Simulation summary

Sn$_2$SiSe$_4$ (Pc, No. 7) by r2SCAN => ΔE$_f$ -0.45 eV atom⁻¹
ErGa$_3$ (Pm$\bar{3}$m, No. 221) by PBEsol => full-QHA α$_V$/3 at room temperature (PBEsol) 19.6 ×10⁻⁶ K⁻¹, PBEsol percentage of the other modes' thermal expansion cancelled at room temperature by phonons that stiffen on expansion 0.0 %
TiNbB$_2$Cl$_2$ (P3m1, No. 156) by PBEsol => ΔE$_f$ -1.22 eV atom⁻¹
YbRh$_6$P$_4$ (P$\bar{6}$m2, No. 187) by r2SCAN => ΔE$_f$ -0.95 eV atom⁻¹
Zn$_5$SeS$_4$ (Imm2, No. 44) by r2SCAN => electron band mass 0.19 mₑ
NaCa$_2$SbS$_4$ (Fmm2, No. 42) by r2SCAN => ΔE$_f$ -1.63 eV atom⁻¹
LiCuHfS$_3$ (Cmc2$_1$, No. 36) by r2SCAN => ΔE$_f$ -1.36 eV atom⁻¹
HfNbCN (P4/mmm, No. 123) by r2SCAN => average volume per atom 11.5 Å^3/atom
PaSbO$_4$ (Cm, No. 8) by r2SCAN => computed band gap 2.40 eV
CrB-type tantalum monoboride by r2SCAN, from the optical spectrum => plasma frequency of the conduction electrons 5.13 eV
LiYCu$_4$ (F$\bar{4}$3m, No. 216) by PBEsol => density 6.67 g/cc, electronic DOS g(E$_F$) 0.63 per eV per atom
Ti$_2$O$_3$S (C2/m, No. 12) by r2SCAN => density 3.36 g/cc, E$_{compound}$ − E$_{competing}$ phases 32 meV/atom, atomisation energy per atom 6.31 eV atom⁻¹